Computed values

formula  symmetry  functional  polycrystalline transverse sound velocity [km/s]  elastic Debye temperature θ_D [K]
PdNi4  I4/m, #87  PBEsol  3.009  446.9
Sc8BiSbTe6  Immm, #71  SevenNet-l3i5 (machine-learned potential)  2.178  245.9